Calculated properties

A (001)-cut slab of Nb2W (about 10 Å thick, with Ta for the outermost Nb) was studied in r²SCAN, where its electronic density of states near the Fermi level (within about 0.2 eV) equals 0.866 states/eV per atom.
Within HSE, LaCoGeN (100) (space group P4/nmm, no. 129) (7.6 Å film) is found to have an electronic density of states near the Fermi level (within about 0.2 eV) of 0.240 states/eV per atom.
Within rVV10, MoPd2 (0001) (space group R-3m, no. 166) (13.5 Å film) is found to have an electronic density of states near the Fermi level (within about 0.2 eV) of 1.138 states/eV per atom.
Within GGA-PBEsol, MgPdAu6 (100) (space group I4/mmm, no. 139) (10.0 Å film) (remark: doubtful) is found to have an electronic density of states near the Fermi level (within about 0.2 eV) of 0.339 states/eV per atom.
GeSi3C3Sn (010) (space group Amm2, no. 38) (13.8 Å film) was studied in r2SCAN+SOC (remark: doubtful), where its electronic density of states near the Fermi level (within about 0.2 eV) equals 0.269 states/eV per atom.
Sr6RhSb2 (space group P-62m, no. 189) was studied in GGA-PBEsol, where its electronic density of states near the Fermi level (within about 0.2 eV) equals 0.840 states/eV per atom, its Voigt–Reuss–Hill shear modulus equals 15.64 GPa, its Hill-averaged Young's modulus equals 40.48 GPa, its elastic constant C11 equals 54.77 GPa, its elastic constant C12 equals 22.37 GPa and its elastic constant C13 equals 21.45 GPa.
MgScPd4Ga2 (10-10) (space group R-3m, no. 166) (3.8 Å film) was studied in r²SCAN, where its electronic density of states near the Fermi level (within about 0.2 eV) equals 0.429 states/eV per atom.
Within SG4, Ba6NiCu (11-20) (space group P-31c, no. 163) (7.6 Å film) is found to have an electronic density of states near the Fermi level (within about 0.2 eV) of 1.040 states/eV per atom.
Within GGA-PBEsol, the (101) surface of BaIr2B2 (space group I4/mmm) (11.1 Å film) is found to have an electronic density of states near the Fermi level (within about 0.2 eV) of 0.444 states/eV per atom.
AuAg (space group P-3m1, no. 164) was studied in PBEsol+D3(BJ), where its electronic density of states near the Fermi level (within about 0.2 eV) equals 0.291 states/eV per atom and its average band velocity magnitude at EF equals 12.54 10⁵ m/s.
body-centered tetragonal Ga (110) (10.0 Å film) was studied in MVS (remark: doubtful), where its electronic density of states near the Fermi level (within about 0.2 eV) equals 0.502 states/eV per atom.
In2Cu2Sn (001) (space group C2/c, no. 15) (8.6 Å film) was studied in HSE, where its electronic density of states near the Fermi level (within about 0.2 eV) equals 0.351 states/eV per atom.
A (100)-cut slab of BaZn2InSn (about 9 Å thick (on the ordered crystal's own axes)) was studied in r²SCAN (remark: doubtful), where its electronic density of states near the Fermi level (within about 0.2 eV) equals 0.362 states/eV per atom.
Sc2BiS (11-20) (space group R-3m, no. 166) (5.7 Å film) was studied in HLE17, where its electronic density of states near the Fermi level (within about 0.2 eV) equals 0.446 states/eV per atom.
Within DFT-LDA, NiAl2 (space group C2/m, no. 12) is found to have an electronic density of states near the Fermi level (within about 0.2 eV) of 0.422 states/eV per atom.
Within GGA-PBEsol, Ta5Cr (space group Cmmm, no. 65) is found to have an electronic density of states near the Fermi level (within about 0.2 eV) of 1.190 states/eV per atom, a Voigt–Reuss–Hill shear modulus of 55.50 GPa, a Hill-averaged Young's modulus of 153.1 GPa, a Poisson's ratio νH in the Hill approximation of 0.380, a longitudinal acoustic velocity (polycrystalline average) of 4.237 km s⁻¹ and a S-wave velocity of the polycrystalline material of 1.867 km s⁻¹.
Within r²SCAN, HfNi6Si6 (10-11) (space group P6/mmm, no. 191) (11.1 Å film) is found to have an electronic density of states near the Fermi level (within about 0.2 eV) of 0.543 states/eV per atom.
The (11-20) surface of ZrAuIn (space group P63mc) (4.6 Å film) was studied in HISS, where its electronic density of states near the Fermi level (within about 0.2 eV) equals 0.651 states/eV per atom.
Ba2MgAu (11-20) (space group R3m, no. 160) (4.7 Å film) was studied in SCAN+rVV10 (remark: doubtful), where its electronic density of states near the Fermi level (within about 0.2 eV) equals 0.865 states/eV per atom.
CoAl3 (100) (space group P42/mnm, no. 136) (15.5 Å film) was studied in OFR2, where its electronic density of states near the Fermi level (within about 0.2 eV) equals 0.443 states/eV per atom.
Within v2-sregTM, Ta8Pt (space group Fmmm) is found to have an electronic density of states near the Fermi level (within about 0.2 eV) of 0.879 states/eV per atom.
Zr2Ta2WC5 (100) (space group C2/m, no. 12) (4.6 Å film) was studied in r2SCAN+SOC, where its electronic density of states near the Fermi level (within about 0.2 eV) equals 0.493 states/eV per atom.
Within HISS, a (10-11)-cut slab of La3Y2 (about 9 Å thick ({733} on the underlying cubic axes), with Lu for the outermost Y) is found to have an electronic density of states near the Fermi level (within about 0.2 eV) of 1.170 states/eV per atom.
A (100)-cut slab of ScHfCu (about 8 Å thick, with Au for the outermost Cu) was studied in r²SCAN, where its electronic density of states near the Fermi level (within about 0.2 eV) equals 0.727 states/eV per atom, its spin polarization near the Fermi level equals 2.47 % and its maximum site-projected spin moment equals 0.359 μB.